Computed values

## ZrMoN [#129]
SCAN results
average DOS within approximately ±0.2 eV of the Fermi level: 0.392 states/eV per atom

## Be2SSe [#115], uniaxial strain ε = -0.8% along [110]
HSE06+BSE results
real part of the complex refractive index at 589 nm with excitonic effects: 2.557

## CsCd4Bi3 [P4/mmm]
DFT-r2SCAN results
remark: without LO-TO splitting
ω_max(Γ): 129 cm⁻¹

## Ta2WAl [#225]
DFT-HSE06 results
theoretical VBM–CBM gap: 0.00 eV

## TiTaMo2 [#47]
DFT (LDA) results
E_f: -0.09 eV atom⁻¹

## MgNiCuZn [#216], at a pressure of 7.5 GPa
DFT-HSE06 results
average DOS within approximately ±0.2 eV of the Fermi level: 0.303 states/eV per atom
mean Fermi velocity ⟨vF⟩: 10.71 10⁵ m/s

## CaSc2Se4 [#97]
DFT (LDA) results
mean atomic volume: 24.9 Å³ per atom

## CaAuLiGe2 [#119]
DFT-r2SCAN results
lowest zone-centre optic mode frequency (negative when imaginary): 71.69 cm⁻¹